| formula | symmetry | case | method | remark | result |
|---|---|---|---|---|---|
| SiC | P63mc | Cl on C's site at the Si core of the basal 90° Shockley partial, 4H polytype, Burgers vector 1/3⟨1-100⟩, line along ⟨11-20⟩, glide plane (0001), core structure: glide set, with the double-period reconstruction, one defect per 12.3 Å of line | r2SCAN meta-GGA | not checked against measurements | (+3/+2) transition level above the bulk valence band maximum for the defect at the dislocation core 1.34 eV; (+2/+1) transition level above the bulk valence band maximum for the defect at the dislocation core 1.74 eV; (+1/0) transition level above the bulk valence band maximum for the defect at the dislocation core 1.96 eV; (0/-1) transition level above the bulk valence band maximum for the defect at the dislocation core 2.30 eV; ε(+3/+2) − E$_{VBM}$ in the bulk 1.36 eV; ε(+2/+1) − E$_{VBM}$ in the bulk 1.81 eV |
| indium phosphide | No. 216 | vacancy on the In sublattice at the P core of the perfect 60° dislocation, Burgers vector 1/2⟨110⟩, line along ⟨110⟩, glide plane (111), core structure: glide set, with a 5/7 ring and a single period, one defect per 16.7 Å of line | r2SCAN meta-GGA | not checked against measurements; includes the potential of a charged line, which depends on the cell; a neighbour fills the vacancy at the core or in the bulk | (+1/-1) transition level above the bulk valence band maximum for the defect at the dislocation core 0.72 eV |
| gallium arsenide | No. 216 | interstitial Ni atom at the As-type core of the Frank partial of vacancy character, Burgers vector 1/3⟨111⟩, line along ⟨110⟩, fault plane (111), lowest core structure found, one defect per 16.0 Å of line | r2SCAN meta-GGA | not checked against measurements | ε(+1/0) − E$_{VBM}$ in the bulk 0.17 eV |